Hf₂ZrNbO₈ (space group Amm2) was studied in PBEsol, where its length of lattice vector a equals 3.560 angstrom, its cell length b equals 7.124 angstrom, its lattice parameter c equals 10.21 angstrom, its mass density equals 8.585 g/cm³, its mean NN distance equals 2.057 angstrom and its shortest bond length from Zr to its first coordination sphere equals 2.077 angstrom.